DFT results

compound	case	functional	remark	adsorbate-induced shift in the spin moment of the FM slab [μB per molecule]
unmodified nickel (111)	ordered monolayer of the thiol C11H24S (R-SH → RS* + ½ H2, R = undecyl), 2-molecule cell, 5.5 molecules/nm²	BEEF-vdW on rev-vdW-DF2 geometries	not checked against measurements; uncertain by about 0.2 μB	-0.3
unmodified cobalt (0001)	ordered monolayer of the carboxylic acid C12H22O2 (R-COOH → RCOO* + ½ H2, R = undec-10-enyl), 2-molecule cell, 5.44 molecules/nm²	BEEF-vdW on rev-vdW-DF2 geometries	not checked against measurements; uncertain by about 0.2 μB	0.0